Simulation summary

optB86b-vdW run on parallel bilayer of H-WTe2 on PtS2 in AbC AbA stacking, stacking written from the bottom layer up, anion sites capitalized, lattice mismatch fully accommodated by strain (remark: not checked against measurements; sensitive to the choice of valence shells) finished: interlayer spacing between the facing atomic planes = 3.119 Å
transition-state theory on PBEsol run on P adatom on Rh(111) (remark: the same calculation in r2SCAN+rVV10 missed its lab check on barriers) finished: rate per path of hopping in the easiest direction (25 °C) = 210000 s⁻¹, rate per path of hopping in the easiest direction (100 °C) = 6.5e+06 s⁻¹, rate per path of hopping in the easiest direction (250 °C) = 3.3e+08 s⁻¹, rate per path of hopping in the easiest direction (400 °C) = 2.9e+09 s⁻¹
r²SCAN run on amorphous In-Zn-O with In:Zn = 2:1, O atom (bonded to 2 In and 2 Zn; 3.26 Å from the defect) at interstitial H (charge +1; as a hydroxyl; nearest metals Zn at 2.3 Å, Zn at 2.4 Å, In at 2.7 Å, Zn at 2.9 Å and In at 2.9 Å) (remark: not checked against measurements; a learned potential made the glass; without the cell's charged background, about 0.2 eV higher per unit of positive charge; with the core hole its sign may differ) finished: initial-state O 1s binding-energy shift (relative to its element's mean in the defect-free film) = 0.20 eV, initial-state O 1s binding-energy shift (relative to the same atom without the defect) = 0.07 eV
r2SCAN+rVV10 run on adsorbate-free W (110) facet, surface W atom (bonded to 10 W, and to 2 C and Hf of the adsorbate; 0.3 Å above the adsorbate-free surface's top heavy atom) beside intact adsorbed HfCp(NMe2)3, at a coverage of 0.88/nm² (remark: partly dissociated, with a bond stretched by over 18%) finished: shortest bond length W-W = 2.75 Å, longest bond length W-W = 3.29 Å, shortest bond length W-C (to the adsorbate) = 2.17 Å, longest bond length W-C (to the adsorbate) = 2.55 Å, bond length W-Hf (to the adsorbate) = 3.23 Å
RPBE//rev-vdW-DF2 run on Al(CH3)3 adsorbed on Al/Rh-terminated RhAl(110) precovered with 3.0 PF3 per nm², 1.01 nm² cell (remark: the same calculation in rev-vdW-DF2 missed its lab check on clean surfaces; a bond is so stretched that an adsorbate may be little more than its pieces; an adsorbed state may be short-lived) finished: adsorption energy (negative if bound) = 0.42 eV, change in adsorption energy from the clean surface (positive if weaker) = 0.84 eV
r2SCAN on HSE06 geometries run on monoclinic HfO2 (space group P21/c), Lu on Hf's site next to a vacancy of O, charge 0, spin 1/2, on the O site with 3 Hf at a mean 2.08 Å, about C1 symmetry, nucleus: O with 3 Hf at 2.05 to 2.11 Å, 2.11 Å from the atom with the most spin (remark: in a test radical the isotropic part was over 25% off the all-electron value) finished: isotropic ¹⁷O hyperfine coupling a = -8.36 MHz, axial ¹⁷O hyperfine coupling b (A∥ = a + 2b) = -3.48 MHz
HSE06 on r2SCAN geometries run on amorphous In-Zn-O with In:Zn = 5:1, O atom (bonded to 3 In and 1 Zn; 3.02 Å from the defect) at an O vacancy (charge +2; the missing O was bonded to 3 In; nearest metals In at 2.3 Å, In at 2.5 Å, In at 3.2 Å, In at 3.6 Å and In at 3.7 Å) (remark: such values missed their lab check; a learned potential made the glass; includes a lasting rearrangement of the glass; the sign means little, as η is near 1) finished: quadrupole coupling C_Q of ¹⁷O = 3.27 MHz
HSE06 on r2SCAN geometries run on amorphous In-Ga-Zn-O (In:Ga:Zn = 5:1:3), Zn atom (bonded to 5 O; 3.87 Å from the defect) at an O vacancy holding one H (charge +1; as H on metal; the missing O was bonded to 2 In and 2 Zn; nearest metals Zn at 1.8 Å, In at 2.2 Å, In at 2.2 Å, Zn at 2.9 Å and Zn at 3.5 Å) (remark: such values missed their lab check; a learned potential made the glass) finished: quadrupole coupling C_Q of ⁶⁷Zn = 17.9 MHz
RPBE//r2SCAN+rVV10 run on β-ZrF4(100) decorated with a single ZrF4 unit, reaction Zr* + F* + HBr(g) → ZrBr* + HF(g) at the added Zr atom (originally bonded to 6 F), 1.54 nm² surface cell (remark: not checked against measurements) finished: reaction energy of the ligand's uptake = 0.40 eV
PBEsol run on α-cristobalite SiO2(101) with 4.9 single silanols per nm², band of the Si-O stretch of OH bonded to Si (mixed with the bend of OH bonded to Si; motion of the slab's own bonds; 6 modes per cell) at the reacting site before the step La-O-H* + HfCl4 → La-O-HfCl3* + HCl (earlier: LaCp3 binds at O-H and loses Cp as CpH, then H2O replaces the grafted group's Cp with OH, releasing CpH (twice)), 1.6 nm² cell (remark: not checked against measurements; other bonds also changed, which the equation doesn't show) finished: infrared intensity (per cell, field normal to the surface) = 430 km/mol
r2SCAN ΔSCF on r2SCAN+rVV10 geometries run on pristine β-Si3N4(0001), Cl atom (bonded to Ta, and to Si of the surface; Cl-Ta 2.45 Å, Cl-surface Si 2.24 Å; one of 2 alike) of intact adsorbed TaCl5, at a coverage of 0.67/nm² (remark: not checked against measurements; the surface is metastable, as it has a lower form; partly dissociated, with a bond stretched by over 18%) finished: core-level Cl 2p3/2 binding-energy shift (relative to Cl bonded to Ta in gaseous TaCl5, a mean over 5 such atoms) = 0.05 eV, initial-state part of the Cl 2p3/2 shift (relative to Cl bonded to Ta in gaseous TaCl5, a mean over 5 such atoms) = 1.28 eV, final-state (screening) part of the Cl 2p3/2 shift (relative to Cl bonded to Ta in gaseous TaCl5, a mean over 5 such atoms) = -1.23 eV
ωB97X-D3(BJ) run on gas-phase conversion of Rh(OH)Cl2 to Rh(OH)2Cl via protonolysis by H2O with release of HCl finished: Rh-O distance (new bond in the first product) = 1.82 Å, Rh-O Mayer bond order (new bond in the first product) = 1.05, Hirshfeld charge on the Rh in the first product = 0.56 e, H-Cl distance (new bond in the second product) = 1.28 Å, H-Cl Mayer bond order (new bond in the second product) = 0.99
optB86b-vdW on r2SCAN geometries run on Ni3 Si1 (space group No. 221), In diffusing by the vacancy mechanism, In substituting for Ni together with an Ni vacancy as the initial state, whose lowest-energy solute-vacancy complex places In on an Si site (remark: the same calculation in r2SCAN missed its lab check; an upper bound) finished: activation energy of diffusion at a fixed vacancy concentration = 0.65 eV
r²SCAN run on amorphous In-Zn oxide (In:Zn = 1:1), O atom (bonded to 4 In; 3.83 Å from the defect) at interstitial H (charge +1; as a hydroxyl; nearest metals Zn at 2.5 Å, Zn at 2.5 Å, In at 2.7 Å, In at 3.0 Å and In at 3.0 Å) (remark: not checked against measurements; a learned potential made the glass; without the cell's charged background, about 0.2 eV higher per unit of positive charge; with the core hole its sign may differ) finished: initial-state O 1s binding-energy shift (relative to its element's mean in the defect-free film) = 0.14 eV, initial-state O 1s binding-energy shift (relative to the same atom without the defect) = 0.01 eV
r²SCAN run on C (space group No. 227), Mg_{C}-Al_{C}, lowest formation energy configuration for each q finished: relaxation volume (charge +1, Fermi level at the valence band top) = 17.1 Å³, relaxation volume (charge +1, Fermi level at the conduction band bottom) = 17.9 Å³, slope of the formation energy with tensile biaxial strain in the (001) plane (charge +1, Fermi level at the valence band top) = -858 meV/%, slope of the formation energy with tensile strain under uniaxial stress along [110] (charge +1, Fermi level at the valence band top, minimum over orientations) = -499 meV/%, slope of the formation energy with tensile strain under uniaxial stress along [110] (charge +1, Fermi level at the valence band top, maximum over orientations) = -348 meV/%
r2SCAN-D4/SMD//B3LYP-D4 with no outer waters run on aqueous conversion of [TaO(C3H2O4)(OH)3]²⁻ (distorted octahedral, singlet, ligand bound by 2 carboxyl O) to [TaO(C3H2O4)(OH)3(H2O)]²⁻ (octahedral, singlet, ligand bound by 1 carboxyl O), balanced by liquid water; ligand, in any protonation state: malonate (remark: not checked against measurements) finished: standard Gibbs energy change at 25 °C = 21.4 kJ/mol